First-principles data

compound & symmetry & case & theory & result \\
\hline
Zr4WC4 & I4/m & - & r2SCAN & D$_{calc}$ 8.053 g/cm^3; mean nearest-neighbour distance 2.188 angstrom; cell parameter a 7.193 angstrom; c-axis lattice parameter 4.757 angstrom; average nearest-neighbor distance at the 4-coordinate W site 2.178 angstrom \\
trigonal RbCoBiCl$_{6}$ & P312, #149 & spin polarization neglected & PBEsol & mean atomic volume 30 Å³ per atom \\
Pt2Al3 & P-3m1 & +1.2% uniaxial strain along [0001] & WC & near-Fermi-level density of states (DOS, window half-width ≈ 0.2 eV) 0.171 states/eV per atom \\
ReFe2Si3 & Cmmm & on the lattice of MnFe2Si3 & r2SCAN & net magnetic moment μ 0.7 Bohr magnetons per atom \\